First-principles data

In the lab, TlI (Pm-3m) shows a zone-centre TO phonon of 52 cm⁻¹ (CsCl type). At the MS2 level, CsCl-type TlI (remark: without LO-TO splitting) shows a maximum zone-center phonon frequency (no LO-TO splitting) of 29 cm^-1.